Within r²SCAN-D4/SMD//B3LYP-D4, the aqueous cleavage of the Si-C bond of Si(OH)2F-CH3 (a cluster model of a low-k organosilicate) by HF with H3O⁺ (3 further explicit waters, etchant at 1 mol/L, its parts already together, associative path) (remark: this method missed its lab check) is found to have a ΔG‡(25 °C, largest rise from reactants or any earlier minimum) of 135.9 kJ/mol and a decadic logarithm of the Eyring–Polanyi rate per bond in s⁻¹ at 25 °C with the pre-formed etchant complex at 1 mol dm⁻³ of -11.0.
Within r²SCAN-D4/SMD//B3LYP-D4, the aqueous oxidation of the Si-H bond of an edge Si(OH)-H group on an H-capped ten-atom silicon cage modelling the Si(100) face, by H2O2 with NH3 (3 more explicit waters, c(etchant) = 1 mol/L, etchant preassembled, oxidation in multiple steps) (remark: this method missed its lab check) is found to have a ΔG‡(25 °C, largest rise from reactants or any earlier minimum) of 39.0 kJ/mol and a decadic logarithm of the Eyring–Polanyi rate per bond in s⁻¹ at 25 °C with the pre-formed etchant complex at 1 mol dm⁻³ of 6.0.
the aqueous cleavage of the Si-O bond of Si(OSiH3)3-OH (a cluster model of SiO2) by OH⁻ with N(CH3)4⁺ (3 further explicit waters, etchant at 1 mol/L, its parts already together, associative path) was studied in ωB97M-V/SMD//B3LYP-D4 (remark: this method missed its lab check), where its ΔG‡(25 °C, largest rise from reactants or any earlier minimum) equals 64.5 kJ/mol and its decadic logarithm of the Eyring–Polanyi rate per bond in s⁻¹ at 25 °C with the pre-formed etchant complex at 1 mol dm⁻³ equals 1.5.
Within ωB97M-V/C-PCM//B3LYP-D4, the Si-O hydrolysis step in acidic wet etching of low-k OSG (modeled by the Si(CH3)(OH)2-OSiH3 cluster) with aqueous H3O⁺ (A-type (associative) path, +1 explicit H2O, 1 M etchant) (remark: this method missed its lab check; with so few waters the barrier may be far off) is found to have a ΔG‡(25 °C, largest rise from reactants or any earlier minimum) of 66.9 kJ/mol and a lg(k/s⁻¹) per bond from Eyring theory at 25 °C and c(etchant) = 1 mol/L of 1.1.
the aqueous PAA + HF oxidation of the Si–Ge bond of SiH(GeH3)(OH)–GeH3, a SiGe cluster model (3 additional explicit solvent waters, etchant standard state 1 mol/L, etchant pieces together from the start, non-lowest alternative, multistep oxidation) was studied in LC-ωPBE-D3(BJ)/SMD//B3LYP-D4 (remark: this method missed its lab check; ωB97M-V's barriers for Ge and SiGe are far above those from measured etch rates), where its ΔG‡(25 °C, largest rise from reactants or any earlier minimum) equals 102.9 kJ/mol.
Within PBE0-D3(BJ)/SMD//B3LYP-D4, the aqueous cleavage of the Si-C bond of SiH-CH2 at a corner of the cage Si4(CH2)6, whose other corners bear H (a cluster model of SiC) by HF (3 further explicit waters, etchant at 1 mol/L, direct path with no adduct) (remark: this method missed its lab check) is found to have a ΔG‡(25 °C, largest rise from reactants or any earlier minimum) of 194.1 kJ/mol and a lg(k/s⁻¹) per bond from Eyring theory at 25 °C and c(etchant) = 1 mol/L of -21.2.
Within r²SCAN-D4/SMD//B3LYP-D4, the oxidation of the Ge–H bond in the SiGe cluster model GeH(SiH3)2–H by HO2⁻ in water (extra explicit H2O: 3, etchant: 1 mol/L, mechanism: one-step oxidation) (remark: this method missed its lab check; ωB97M-V's barriers for Ge and SiGe are far above those from measured etch rates) is found to have a ΔG‡(25 °C, largest rise from reactants or any earlier minimum) of 78.5 kJ/mol and a lg(k/s⁻¹) per bond from Eyring theory at 25 °C and c(etchant) = 1 mol/L of -1.0.
the oxidation of the Ge–Si bond in SiGe (modeled by the cluster Ge(SiH3)(OH)2-SiH3) by H2O2 combined with NH3 in aqueous solution (3 more explicit waters, c(etchant) = 1 mol/L, etchant preassembled, oxidation in multiple steps) was studied in ωB97M-V/C-PCM//B3LYP-D4 (remark: this method missed its lab check; ωB97M-V's barriers for Ge and SiGe are far above those from measured etch rates), where its ΔG‡(25 °C, largest rise from reactants or any earlier minimum) equals 45.4 kJ/mol and its decadic logarithm of the Eyring–Polanyi rate per bond in s⁻¹ at 25 °C with the pre-formed etchant complex at 1 mol dm⁻³ equals 4.8.
the reaction in which H2O2 oxidizes the Si-Si bond of the silicon model cluster Si(SiH3)(OH)2-SiH3 in water (explicit solvation by 6 extra waters, 1 molar etchant, oxidation in more than one elementary step) was studied in r²SCAN-D4/SMD//B3LYP-D4 (remark: this method missed its lab check), where its ΔG‡(25 °C, largest rise from reactants or any earlier minimum) equals 54.5 kJ/mol and its lg(k/s⁻¹) per bond from Eyring theory at 25 °C and c(etchant) = 1 mol/L equals 3.2.
aqueous-phase rupture of the Si–O linkage by the HF2⁻ ion in tin silicate modeled as the cluster SiF3-OSn(OH)3 (with 3 extra explicit water molecules and 1 M etchant, via an associative route) was studied in LC-ωPBE-D3(BJ)/SMD//B3LYP-D4 (remark: this method missed its lab check; another path, with a much lower barrier, may be taken instead; the metal has fewer neighbors than in many solids, so may react far more easily than its film; the metal may hold too few waters; forms with a further bridge, which can be much lower, were left out), where its ΔG‡(25 °C, largest rise from reactants or any earlier minimum) equals 30.7 kJ/mol and its lg(k/s⁻¹) per bond from Eyring theory at 25 °C and c(etchant) = 1 mol/L equals 7.4.
the cleavage of the Si–O bond by aqueous F⁻ in the SiH(GeH3)2-OH cluster model of SiGe (with 3 extra explicit water molecules and 1 M etchant, via an associative route) was studied in ωB97M-V/C-PCM//B3LYP-D4 (remark: this method missed its lab check; rough, as its top isn't a saddle), where its ΔG‡(25 °C, largest rise from reactants or any earlier minimum) equals 85.2 kJ/mol and its lg(k/s⁻¹) per bond from Eyring theory at 25 °C and c(etchant) = 1 mol/L equals -2.1.
Within r²SCAN-D4/SMD//B3LYP-D4, Si-N bond breaking by H2O, with assistance from NH3, in the water-solvated Si(CH3)(OH)2-NHSiH3 cluster model of SiCN (microsolvated by 3 extra waters, 1 mol/L etchant, associative route, not the most favorable path found) (remark: this method missed its lab check; ωB97M-V's Si-N barriers are far below those from measured etch rates) is found to have a ΔG‡(25 °C, largest rise from reactants or any earlier minimum) of 79.8 kJ/mol.
the splitting of the silicon–hydrogen bond of Si(SiH3)3–H (a cluster mimicking silicon) by HF dissolved in water (4 additional explicit H₂O, etchant at 1 mol L⁻¹, alternative pathway (direct, no adduct) rather than the lowest found) was studied in r²SCAN-D4/SMD//B3LYP-D4 (remark: this method missed its lab check), where its ΔG‡(25 °C, largest rise from reactants or any earlier minimum) equals 87.2 kJ/mol.
Within LC-ωPBE-D3(BJ)/SMD//B3LYP-D4, the cleavage of the Si–O bond by HF in water for the Si(OH)3-OSi(OH)3 cluster model of SiO2 (with 6 extra explicit water molecules and 1 M etchant, via an associative route) (remark: this method missed its lab check) is found to have a ΔG‡(25 °C, largest rise from reactants or any earlier minimum) of 50.9 kJ/mol and a lg(k/s⁻¹) per bond from Eyring theory at 25 °C and c(etchant) = 1 mol/L of 3.9.
Within DLPNO-CCSD(T)/CBS//B3LYP-D4 plus ωB97M-V/SMD solvation, the aqueous oxidation of the Ga-P bond of Ga(OH)2(H2O)-PH2 (a cluster model of GaP) by H2O2 (1 further explicit water, etchant at 1 mol/L, multistep oxidation) (remark: this method missed its lab check; B3LYP-D4 and ωB97M-V disagree, so the saddle may be misplaced; the metal has fewer neighbors than in many solids, so may react far more easily than its film; the metal may hold too few waters; ωB97M-V's barriers on metals are below measured ones) is found to have a ΔG‡(25 °C, largest rise from reactants or any earlier minimum) of 85.3 kJ/mol and a lg(k/s⁻¹) per bond from Eyring theory at 25 °C and c(etchant) = 1 mol/L of -2.2.
Within ωB97M-V/C-PCM//B3LYP-D4, the aqueous cleavage of the Ga-O bond of GaF2(H2O)-OGa(OH)2(H2O) (a cluster model of Ga2O3) by H3PO4 (3 further explicit waters, etchant at 1 mol/L, a path on which the metal first binds the new group) (remark: this method missed its lab check; the metal has fewer neighbors than in many solids, so may react far more easily than its film; the metal may hold too few waters; ωB97M-V's barriers on metals are below measured ones; forms with a further bridge, which can be much lower, were left out) is found to have a ΔG‡(25 °C, largest rise from reactants or any earlier minimum) of 32.7 kJ/mol and a lg(k/s⁻¹) per bond from Eyring theory at 25 °C and c(etchant) = 1 mol/L of 7.1.
the cleavage of the Al–O bond by aqueous F⁻ in the AlCl2(H2O)-OAl(OH)2(H2O) cluster model of Al2O3 (pathway with the entering group first bound to the metal, at 1 M etchant with 3 more explicit waters) was studied in ωB97M-V/C-PCM//B3LYP-D4 (remark: this method missed its lab check; the metal has fewer neighbors than in many solids, so may react far more easily than its film; the metal may hold too few waters; ωB97M-V's barriers on metals are below measured ones; forms with a further bridge, which can be much lower, were left out), where its ΔG‡(25 °C, largest rise from reactants or any earlier minimum) equals 56.3 kJ/mol and its lg(k/s⁻¹) per bond from Eyring theory at 25 °C and c(etchant) = 1 mol/L equals 2.9.
the aqueous-phase reaction of HF plus HCl with the low-k SiCOH model cluster Si(CH3)2(OH)–OSi(OH)3 that breaks the Si–O bond (extra explicit H2O: 3, etchant: 1 mol/L, preassociated, mechanism: associative, path: alternative to lowest found) was studied in ωB97M-V/SMD//B3LYP-D4 (remark: this method missed its lab check), where its ΔG‡(25 °C, largest rise from reactants or any earlier minimum) equals 67.4 kJ/mol.
Within LC-ωPBE-D3(BJ)/SMD//B3LYP-D4, Si–O bond cleavage in the silicon oxynitride cluster model Si(NH2)2(OH)-OSiH3 by H2F3⁻ in aqueous solution (with 3 extra explicit water molecules and 1 M etchant, via an associative route) (remark: this method missed its lab check; probably overstates the barrier, as another protonated group would leave first) is found to have a ΔG‡(25 °C, largest rise from reactants or any earlier minimum) of 95.9 kJ/mol and a lg(k/s⁻¹) per bond from Eyring theory at 25 °C and c(etchant) = 1 mol/L of -4.0.
aqueous Si–C bond cleavage in the low-k SiCOH model cluster Si(OH)F2–CH3 by H2O with the assistance of ethylenediamine (with 3 extra explicit water molecules and 1 M etchant, via an associative route) was studied in r²SCAN-D4/SMD//B3LYP-D4 (remark: this method missed its lab check), where its ΔG‡(25 °C, largest rise from reactants or any earlier minimum) equals 130.5 kJ/mol and its lg(k/s⁻¹) per bond from Eyring theory at 25 °C and c(etchant) = 1 mol/L equals -10.1.
Within PBE0-D3(BJ)/SMD//B3LYP-D4, the splitting of the silicon model compound Si(OH)3-SiF3 at the Si-Si bond by the OH⁻ anion in water (microsolvated by 3 extra waters, 1 mol/L etchant, associative route, not the most favorable path found) (remark: this method missed its lab check) is found to have a ΔG‡(25 °C, largest rise from reactants or any earlier minimum) of 66.5 kJ/mol.
Si–O bond cleavage in the low-k organosilicate cluster model Si(OSiH3)(CH3)2–OSiH3 by HF2⁻ with NH4⁺ in aqueous solution (3 extra explicit H2O, [preassociated etchant] = 1 M, associative mechanism) was studied in r²SCAN-D4/SMD//B3LYP-D4 (remark: this method missed its lab check), where its ΔG‡(25 °C, largest rise from reactants or any earlier minimum) equals 72.5 kJ/mol and its decadic logarithm of the Eyring–Polanyi rate per bond in s⁻¹ at 25 °C with the pre-formed etchant complex at 1 mol dm⁻³ equals 0.1.
Within ωB97M-V/C-PCM//B3LYP-D4, the aqueous-phase scission of the Si-O linkage by H3PO4 in the Si(CH3)F2-OSiH3 cluster representing a low-κ SiCOH dielectric (microsolvated by 3 extra waters, 1 mol/L etchant, associative route, not the most favorable path found) (remark: this method missed its lab check) is found to have a ΔG‡(25 °C, largest rise from reactants or any earlier minimum) of 78.7 kJ/mol.
Within LC-ωPBE-D3(BJ)/SMD//B3LYP-D4, Ge–N bond cleavage in GeF3-NHGe(OH)3 (a cluster model of an oxidized germanium nitride surface) by HCl in aqueous solution (3 extra explicit H2O, [preassociated etchant] = 1 M, associative mechanism) (remark: this method missed its lab check; rough, as its top isn't a saddle) is found to have a ΔG‡(25 °C, largest rise from reactants or any earlier minimum) of 51.5 kJ/mol and a decadic logarithm of the Eyring–Polanyi rate per bond in s⁻¹ at 25 °C with the pre-formed etchant complex at 1 mol dm⁻³ of 3.8.
the F⁻/NH4⁺-driven aqueous cleavage of the Si-O bond in the SiO_xN_y model cluster Si(NH2)(OH)2-OSiH3 (3 extra explicit H2O, [preassociated etchant] = 1 M, associative mechanism) was studied in PBE0-D3(BJ)/SMD//B3LYP-D4 (remark: this method missed its lab check), where its ΔG‡(25 °C, largest rise from reactants or any earlier minimum) equals 55.0 kJ/mol and its decadic logarithm of the Eyring–Polanyi rate per bond in s⁻¹ at 25 °C with the pre-formed etchant complex at 1 mol dm⁻³ equals 3.2.
the aqueous oxidation of the Si-Ge bond of SiH2-Ge on an edge of a ten-atom cage cut from silicon and capped with H, as on a (100) face, with Si elsewhere (a cluster model of SiGe) by HO2⁻ (explicit solvation by 3 extra waters, 1 molar etchant, oxidation in more than one elementary step) was studied in LC-ωPBE-D3(BJ)/SMD//B3LYP-D4 (remark: this method missed its lab check; ωB97M-V's barriers for Ge and SiGe are far above those from measured etch rates), where its ΔG‡(25 °C, largest rise from reactants or any earlier minimum) equals 82.4 kJ/mol and its lg(k/s⁻¹) per bond from Eyring theory at 25 °C and c(etchant) = 1 mol/L equals -1.6.
Within ωB97M-V/SMD//B3LYP-D4, the aqueous cleavage of the Ge-Se bond of GeH2(OH)-SeGeH3 (a cluster model of GeSe) by OH⁻ (3 further explicit waters, etchant at 1 mol/L, direct path with no adduct) (remark: this method missed its lab check) is found to have a ΔG‡(25 °C, largest rise from reactants or any earlier minimum) of 41.5 kJ/mol, a lg(k/s⁻¹) per bond from Eyring theory at 25 °C and c(etchant) = 1 mol/L of 5.5 and a log10 of the bimolecular Eyring rate constant per bond (L mol⁻¹ s⁻¹, 25 °C, dilute limit) of 5.5.
Within ωB97M-V/SMD//B3LYP-D4, the aqueous cleavage of the Si-Si bond of SiH2F-SiH3 (a cluster model of silicon) by HF with H3O⁺ (3 further explicit waters, etchant at 1 mol/L, its parts already together, an alternative to the lowest path found, direct path with no adduct) (remark: this method missed its lab check) is found to have a ΔG‡(25 °C, largest rise from reactants or any earlier minimum) of 117.3 kJ/mol.
Within ωB97M-V/C-PCM//B3LYP-D4, the aqueous oxidation of the Ge-Ge bond of Ge(OGeH3)(GeH3)2-GeH3 (a cluster model of germanium under its native oxide) by H2O2 (extra explicit H2O: 3, etchant: 1 mol/L, mechanism: one-step oxidation) (remark: this method missed its lab check; ωB97M-V's barriers for Ge and SiGe are far above those from measured etch rates) is found to have a ΔG‡(25 °C, largest rise from reactants or any earlier minimum) of 152.4 kJ/mol and a lg(k/s⁻¹) per bond from Eyring theory at 25 °C and c(etchant) = 1 mol/L of -13.9.
Within LC-ωPBE-D3(BJ)/SMD//B3LYP-D4, the cleavage of the Ge–O bond by aqueous F⁻ in the GeH(SiH3)2-OH cluster model of SiGe (with 3 extra explicit water molecules and 1 M etchant, via an associative route) (remark: this method missed its lab check; rough, as its top isn't a saddle) is found to have a ΔG‡(25 °C, largest rise from reactants or any earlier minimum) of 94.0 kJ/mol and a lg(k/s⁻¹) per bond from Eyring theory at 25 °C and c(etchant) = 1 mol/L of -3.7.
Zr–O bond cleavage in ZrF3-OZr(OH)3 (a cluster model of ZrO2) by HF together with H3O⁺ in aqueous solution (microsolvated by 3 additional H2O, c(preassociated etchant) = 1 mol/L, entering ligand first adds to the metal center) was studied in LC-ωPBE-D3(BJ)/SMD//B3LYP-D4 (remark: this method missed its lab check; the metal has fewer neighbors than in many solids, so may react far more easily than its film; the metal may hold too few waters; ωB97M-V's barriers on metals are below measured ones; forms with a further bridge, which can be much lower, were left out), where its ΔG‡(25 °C, largest rise from reactants or any earlier minimum) equals 43.3 kJ/mol and its decadic logarithm of the Eyring–Polanyi rate per bond in s⁻¹ at 25 °C with the pre-formed etchant complex at 1 mol dm⁻³ equals 5.2.
the Ge-O hydrolysis step in acidic wet etching of GeO2 (modeled by the Ge(OGeH3)2(OH)-OGeH3 cluster) with aqueous H3O⁺ (with 3 extra explicit water molecules and 1 M etchant, via an associative route) was studied in LC-ωPBE-D3(BJ)/SMD//B3LYP-D4 (remark: this method missed its lab check; probably too high, as the hydronium must stay beside the bond), where its ΔG‡(25 °C, largest rise from reactants or any earlier minimum) equals 50.4 kJ/mol and its lg(k/s⁻¹) per bond from Eyring theory at 25 °C and c(etchant) = 1 mol/L equals 4.0.